transition-state theory on ωB97M-V//r2SCAN+rVV10 gives the reaction [C6H5FN]* + HfCl4 → Cl* + [C6H5FN]HfCl3 at a full inhibitor layer of FC6H4NH2 (bound by FC6H4NH2 + OH* → C6H5NF* + H2O; 3.3 per nm²), less one molecule per cell, on a-HfO2 (6.7 OH/nm²) (cell footprint 1.19 nm², gas pressure set to 10 Pa) (remark: not checked against measurements; from a constrained structure, not a true saddle; one patch of a glass that a learned potential made; with estimated vibrations) a log10 k_fwd (k_fwd in s⁻¹, adsorbed reactant) at 250 °C of -3.9.
transition-state theory on optB88-vdW//r2SCAN+rVV10 predicts that the reaction WOCl4 → WOCl3* + Cl* at a full inhibitor layer of butanethiol (bound by BuSH → C4H9S* + ½ H2; 5.6 per nm²), less one molecule per cell, on bare TiN(100) (1.78 nm² cell, gas at 10 Pa) (remark: not checked against measurements; a product has no bond to the surface, and might desorb; other bonds change too; the adsorbed precursor is ionized, so this holds only at about one per cell; the inhibitors move aside, over an unknown barrier; the product can fall back, so it assumes a further step that takes 1 s; the reference layer relaxed to a lower form; the top may be a constrained point on the way into the layer; with estimated vibrations) has a log10 of the net rate per site in s⁻¹ at 250 °C, ignoring competing reactions of -8.9, a log10 of the net rate per site in s⁻¹ at 400 °C, ignoring competing reactions of -10.1 and a log10 of the net rate per site in s⁻¹ at 550 °C, ignoring competing reactions of -10.8.